According to ωB97M-V//ωB97X-D3(BJ), gaseous OsMe3⁻ (anion of: trimethylosmium) has a ground-state spin multiplicity (2S + 1) of 1. According to ωB97M-V//PBE0-D3(BJ), gaseous MoF2Cl3 has a ground-state multiplicity of 2.